First-principles data

With DFT (PBEsol), we obtain for Ti_4 cluster supported on a WSe2 monolayer (lowest total energy among the structures sampled, no cluster-surface reaction) (remark: the same calculation in r2SCAN+rVV10 missed its lab check) an Eb/n relative to isolated adatoms (positive = attractive) of 1.60 eV, an energy per atom above the bulk-metal reference of 2.13 eV, a binding energy per atom relative to free atoms (positive = bound) of 3.69 eV and a fragmentation energy, N → 2 + 2 atoms, both fragments adsorbed of 3.46 eV.
Calculations on the gas-phase reaction AsMe2(nPr) → AsMe2 + nPr with a collision-limit estimate on PBE0-D3(BJ) (remark: not checked against measurements) yield an upper bound on log10(k∞/s⁻¹) at 200 °C of -8.2, an upper bound on log10(k∞/s⁻¹) at 300 °C of -3.4 and an upper bound on log10(k∞/s⁻¹) at 400 °C of 0.1.
Calculations on MoH(ads) on hex. MoSi2(10-11) (Si-term.) with r²SCAN+rVV10//rev-vdW-DF2 (remark: the same calculation in rev-vdW-DF2 missed its lab check) yield a formation energy relative to Mo(s) and H2(g) of 0.70 eV.
Calculations on GeF4/hydroxylated α-Al2O3(0001), bridging OH density 15.3 nm⁻² (molecularly adsorbed at 0.73 per nm²) with r²SCAN+rVV10 (remark: not checked against measurements) yield an energy of adsorption, negative when adsorption is favorable of -1.48 eV.
Calculations on a Si atom (bonded to 1 O at 1.62 Å, 2 N at 1.75 to 1.76 Å and 1 Si at 2.32 Å; 1.4 Å from the defect's centre; 2.0 Å into the amorphous SiO2 from the interface at the Si face (0001) of 4H-SiC) at an O vacancy (charge 0; 3.0 Å into the amorphous SiO2 from the interface at the Si face (0001) of 4H-SiC) in a stack of nitrided SiO2 layer on the basal faces of 4H-SiC with HSE06 ΔSCF (remark: atoms' shifts narrowly missed their lab check; one small model of the interface; the frozen core made Si's shifts 12% too large in test molecules; includes this model's interface dipole) yield a Si 2p core-level shift relative to the mean binding energy inside defect-free 4H-SiC of 0.95 eV.
With ωB97M-V//ωB97X-D3(BJ), we obtain for the gas-phase dissociation CF3CH=CF2⁻ → CF2CHCF2⁻ + F (parent molecule: 1,1,3,3,3-pentafluoropropene) (remark: not checked against measurements) a dissociation energy D_0 of 4.09 eV.
With r²SCAN+rVV10//rev-vdW-DF2, we obtain for the reaction MoO2(acac)2(g) + Zn(C2H5)2(g) → Mo(s) + Zn(g) + CHCCCH(g) + 2 C2H4(g) + 6 CO(g) + 7 H2(g) (acac: acetylacetonate) (remark: this method missed its lab check, putting depositions too far uphill) a reaction energy (electronic) of 19.07 eV, a Gibbs free energy of reaction at 200 °C and 1 bar partial pressure of each gas of 7.01 eV, a Gibbs free energy of reaction at 300 °C and 1 bar partial pressure of each gas of 4.91 eV and a Gibbs free energy of reaction at 400 °C and 1 bar partial pressure of each gas of 2.81 eV.
With ωB97M-V/SMD//B3LYP-D4, we obtain for the aqueous cleavage of the Ga-P bond of Ga(OH)2(H2O)-PH2 (a cluster model of GaP) by HF (1 further explicit water, etchant at 1 mol/L, a path on which the metal first binds the new group) (remark: this method missed its lab check; includes the metal's uptake of water; the metal may hold too few waters) a G_rel of the reactant complex (RC) at 25 °C, with the infinitely separated reactants set to zero of -6.2 kJ/mol, a ΔG(separated reactants → TS1) for Ga-F formation with 2 H transfers at 25 °C of 26.0 kJ/mol, a G_rel of the 1st intermediate (intact bond, new metal-bound group other than H2O, T = 25 °C, referenced to separated reactants) of -26.1 kJ/mol, a ΔG(TS2, 3 H transfers) vs. separated reactants at 25 °C of 43.8 kJ/mol, a ΔG of the second intermediate vs. separated reactants (bond intact, new ligand other than H2O on the metal, 25 °C) of -0.9 kJ/mol and a relative Gibbs energy of the post-reaction complex (25 °C, separated reactants as zero) of -20.1 kJ/mol.
Calculations on the product complex of the gas-phase reaction NH3 + Si(OH)3(Si(OH)3) → SiH(OH)3 + Si(OH)3(NH2) (singlet; second reactant: a molecular model of an oxygen vacancy, which is an Si-Si bond; surface modeled: silica) with ωB97M-V//ωB97X-D3(BJ) (remark: not checked against measurements) yield a H(298 K) − ΣH(free reactants, 298 K) of -142.8 kJ/mol.
Calculations on the reaction GeHFCl2⁺(g) → GeHCl2⁺(g) + F(g) with ωB97M-V//ωB97X-D3(BJ) (remark: not checked against measurements) yield a dissociation energy D_0 of 2.00 eV.
With r2SCAN meta-GGA, we obtain for an O atom (bonded to 2 In and 2 Ga; 3.82 Å from the defect) at an O vacancy (charge +2; the missing O was bonded to 3 In and 1 Ga; nearest metals Ga at 2.0 Å, In at 2.3 Å, In at 2.5 Å, In at 2.7 Å and In at 3.3 Å) in amorphous InGaO_x (In/Ga = 1/1) (remark: such values missed their lab check; a learned potential made the glass) a ¹⁷O quadrupole coupling constant (C_Q) of 1.58 MHz and an asymmetry parameter of the nuclear quadrupole interaction of 0.63.
Calculations on [Hf(OH)4(H2O)2](aq) + C3H6O3(aq) = [Hf(C3H4O3)(OH)2(H2O)3](aq) + H2O (ligand, in any protonation state: L-lactate) with ωB97M-V/SMD//B3LYP-D4 with 12 explicit outer waters (remark: not checked against measurements, and ωB97M-V/SMD's mean absolute error on binding constants is 1.8 log units) yield a log K at 25 °C of 9.7 and a standard Gibbs free energy change for the reaction at 25 °C of -55.2 kJ/mol.
With scalar-relativistic Hartree-Fock, we obtain for an isolated neutral As–Ru atom pair (lowest-lying state found, measured from the free-atom dissociation limit) (remark: not checked against measurements) an interatomic potential energy U(r) at r = 0.7 Å of 671.7 eV, an interatomic potential energy U(r) at r = 0.8 Å of 412.9 eV, an interatomic potential energy U(r) at r = 0.9 Å of 261.7 eV, an interatomic potential energy U(r) at r = 1 Å of 167.7 eV, an interatomic potential energy U(r) at r = 1.1 Å of 108.1 eV and an interatomic potential energy U(r) at r = 1.2 Å of 68.77 eV.
Calculations on mercury impurity at the CSL Σ5 (210)[001] symmetric tilt boundary in fcc aluminum (solute on the most highly compressed Al site, 0.89 nm² of boundary per solute atom) with r2SCAN meta-GGA (remark: this method missed its lab check) yield an energy of the segregated solute minus that of the solute on a substitutional site in bulk Al of 0.00 eV.
Calculations on the C–Sn complex (C_O–Sn_Si) in alpha-quartz SiO2 (charge -1, spin 1/2, about C1 symmetry, nucleus: O with 2 Si at 1.60 to 1.64 Å, 2.81 Å from the atom with the most spin) with HSE06 hybrid DFT yield a p-projected spin magnetization within the atom's PAW sphere of 0.024 electrons.
With r2SCAN meta-GGA, we obtain for an In atom (bonded to 6 O; 3.69 Å from the defect) at an O vacancy holding one H (charge +1; as H on metal; the missing O was bonded to 3 In; nearest metals In at 2.0 Å, In at 2.1 Å, In at 2.2 Å, In at 3.2 Å and Ga at 3.6 Å) in a-In–Ga–Zn–O with cation ratio In:Ga:Zn = 3:1:1 (remark: such values missed their lab check, which had only other elements; a learned potential made the glass) a ¹¹⁵In nuclear quadrupole coupling constant (C_Q) of -287 MHz and an asymmetry parameter of the nuclear quadrupole interaction of 0.31.
With r²SCAN with spin–orbit coupling + Boltzmann transport with a constant mean free path, we obtain for α-Nb2C (Pnma, No. 62) (crystal structure from r²SCAN, cell edges b, c, a in order of increasing length) (remark: not checked against measurements) a transverse orbital magnetoresistance ratio averaged over three axes for field times mean free path of 100 T nm of 3.4 %, a transverse orbital magnetoresistance ratio averaged over three axes for field times mean free path of 1000 T nm of 88 %, a longitudinal orbital magnetoresistance Δρ/ρ at Bℓ = 100 T nm, averaged over three axes of 1.3 % and a longitudinal orbital magnetoresistance Δρ/ρ at Bℓ = 1000 T nm, averaged over three axes of 23 %.
With r²SCAN + T-matrix and Boltzmann transport, we obtain for Ta replacing Ga (Ta_Ga) in wurtzite GaN (P6_3mc, No. 186) (defects of charge +2 at 1×10²⁰ cm⁻³, no scattering by free electrons or holes, mean over crystal directions) (remark: this method missed its lab check on dopants that give free carriers; the defect's scattering is probably a little low) a suppression of the phonon thermal conductivity at 300 K of 58 % and an added lattice thermal resistivity Δ(1/κL) at 300 K of 5.7 m K/kW.
With non-spin-polarized r²SCAN+rVV10//rev-vdW-DF2 in VASP, we obtain for the reaction Ru(dmpd)* → Ru(CH3C(CH)CHC(CH2)CH3)* + H* on Ru(10-15) (dmpd: 2,4-dimethylpentadienyl) (remark: the same calculation in rev-vdW-DF2 missed its lab check; these minima needn't be the lowest) an activation barrier of the forward step, referenced to the local minimum just before the saddle point of 0.306 eV and a reverse activation energy relative to the adjacent product-side local minimum of 0.690 eV.
Calculations on the reaction Ti(N(CH3)2)4(g) + 3 [Al(CH3)2Cl]2(g) + 5/2 H2(g) → Al3Ti(s) + 3 Al(CH3)Cl2(g) + 4 CH3NCH2(g) + 9 CH4(g) with RPBE//rev-vdW-DF2 (remark: this method missed its lab check, putting depositions too far uphill) yield a reaction energy (electronic) of 1.02 eV, a Gibbs free energy of reaction at 200 °C and 1 bar partial pressure of each gas of -5.10 eV, a Gibbs free energy of reaction at 300 °C and 1 bar partial pressure of each gas of -6.34 eV and a Gibbs free energy of reaction at 400 °C and 1 bar partial pressure of each gas of -7.55 eV.
With ωB97M-V//ωB97X-D3(BJ), we obtain for the gas-phase dissociation CH2FCH2F⁺ → CH2F⁺ + CH2F (parent molecule: 1,2-difluoroethane) (remark: not checked against measurements) a dissociation energy D_0 of 1.63 eV.
Calculations on a Zn atom (bonded to 4 O; 2.11 Å from the defect) at an O vacancy (charge +2; the missing O was bonded to 1 In, 1 Ga and 2 Zn; nearest metals Zn at 2.1 Å, Zn at 2.2 Å, In at 2.4 Å, Ga at 2.5 Å and In at 3.0 Å) in a-In–Ga–Zn–O with cation ratio In:Ga:Zn = 2:1:3 with r2SCAN meta-GGA (remark: such values missed their lab check; a learned potential made the glass) yield a ⁶⁷Zn quadrupolar coupling constant C_Q of 21.4 MHz and an asymmetry parameter of the nuclear quadrupole interaction of 0.76.
With optB88-vdW//r²SCAN+rVV10, we obtain for the reaction [C4H9S]* + MoO2Cl2 → Cl* + [C4H9S]MoO2Cl at a full inhibitor layer of butanethiol (bound by BuSH → C4H9S* + H*; 0.8 per nm²) on pristine amorphous HfO2 (1.19 nm² supercell) (remark: not checked against measurements; in the adsorbed product the ligand only bridges to the surface; one patch of a glass that a learned potential made) a reaction energy with the products still adsorbed, referenced to the separated reactants of -1.72 eV.
Calculations on an ordered monolayer of the phosphonic acid C4H11O3P (R-PO(OH)2 → RPO3* + H2, R = butyl) on (0001) face of bare cobalt (Γ = 3.81 molecules nm⁻², 1/cell) with rev-vdW-DF2 yield a number of gauche dihedrals in the tail chains of 0 per cell, an average number of molecule–surface bonds of 3 per molecule and an average adsorbate–substrate bond length d(O–Co) of 1.91 angstrom.
Calculations on the gas-phase dissociative electron attachment e⁻ + Ta(OMe)5 → Ta(OMe)4 + OCH3⁻ with PBE0-D3(BJ)//ωB97X-D3(BJ) (remark: not checked against measurements) yield a minimum energy thermochemically required for the reaction at 0 K of 2.87 eV.
With r²SCAN molecular dynamics, we obtain for the recoil ejection of H from the surface of H-passivated Si(100)-2×1 (one H on every dimer atom) after an uptake of 0.8 HCl/nm² (1.18 nm² slab at 0 K, H launched at 3.693 eV along the outward normal from 0.49 Å below the top atom, 1 bond to substrate Si, single run) an elevation of H relative to its starting height at an elapsed time of 2.14 fs of 0.53 angstrom, an elevation of H relative to its starting height at an elapsed time of 4.95 fs of 1.05 angstrom, an elevation of H relative to its starting height at an elapsed time of 9.2 fs of 1.56 angstrom and an elevation of H relative to its starting height at an elapsed time of 15.28 fs of 2.06 angstrom.
With optB88-vdW//rev-vdW-DF2, we obtain for the reaction Rh(acac)(cod)(g) + 11 (CH3)2NNH2(g) → Rh(s) + 11 CH3NCH2(g) + 11 HCN(g) + 2 CO(g) + 41/2 H2(g) (acac: acetylacetonate, cod: 1,5-cyclooctadiene) (remark: this method missed its lab check, putting depositions too far uphill) a reaction energy (electronic) of 22.38 eV, a Gibbs free energy of reaction at 200 °C and 1 bar partial pressure of each gas of -6.31 eV, a Gibbs free energy of reaction at 300 °C and 1 bar partial pressure of each gas of -11.04 eV and a Gibbs free energy of reaction at 400 °C and 1 bar partial pressure of each gas of -15.83 eV.
Calculations on an O vacancy with extra H and F, near the a-HfO2/a-InGa3Zn2O8 interface (0.7 Å from interface 1 on the amorphous InGa3Zn2O8 side) with HSE06 hybrid DFT (remark: one site in one model; one charge is only metastable; the passivant doesn't stay bonded at the defect; this method missed its lab check) yield a (+2/+1) charge transition level above the VBM of amorphous InGa3Zn2O8 of 4.19 eV.
With PBEsol ΔSCF on r²SCAN+rVV10 geometries, we obtain for a surface Ni atom (bonded to 4 Si, and to Cl of the adsorbate; 0.2 Å above the adsorbate-free surface's top heavy atom) beside reacted AlMe2Cl (split into CH3AlCl (on Ni and Si) and CH3 (on Si)) on bare NiSi(010), in the setting Pnma, whose b is the shortest axis (coverage 0.89 per nm²) (remark: its lab check passed, but had no case like this; the thin slab distorts; the surface is metastable, as it has a lower form; its calibration, in a metal, may not carry over; other products may be lower) a BE(Ni 2p3/2) relative to the Fermi edge with single-line experimental calibration of 852.78 eV.
With PBEsol on r²SCAN geometries, we obtain for interstitial Ni in a-SiN:H with 20 at.% H (q = +2, midgap Fermi level, mean over the most stable site in each supercell) (remark: not checked against measurements; the glass is a bond-switching model; the guest binds to a flaw of the glass in some cells) an E_sol (ref. bulk Ni) of 3.40 eV and a solution energy relative to a free Ni atom of -2.06 eV.
With HSE06 on r²SCAN+rVV10 geometries, we obtain for layered hexagonal GaN co-doped with 8.33 cat% Sr and 8.33 cat% Ti, held flat (zero external stress, random alloy modelled by one Ga40Sr4Ti4N48 SQS) (remark: not checked against measurements) a relative energy with respect to the wurtzite phase of 401.1 meV per formula unit.
Calculations on cleavage of adsorbed cyclo[CH(SiH)CHCHCHCH] into adsorbed cyclopentadienyl and adsorbed SiH on the Si-terminated CoSi2(111) surface with RPBE//rev-vdW-DF2 (remark: not checked against measurements) yield a ΔEr (each adsorbed species calculated separately) of 0.05 eV.